DFT results

Q: What does r²SCAN give for the (010) surface of MgAl2GeN4 (space group Pmn21)?
A: The E_vac − E_VBM is 4.9 eV.